Formula  Space group  Theory  Sr 4d partial density of states at the Fermi level per eV per Sr atom  Zn 3d partial density of states at the Fermi level per eV per Zn atom  Sn 5s partial density of states at the Fermi level per eV per Sn atom  Sn 5p partial density of states at the Fermi level per eV per Sn atom  Si 3p partial density of states at the Fermi level per eV per Si atom
ordered SrZnSn0.5Si0.5  P-6m2  r2SCAN meta-GGA  0.39  0.004  0.003  0.22  0.053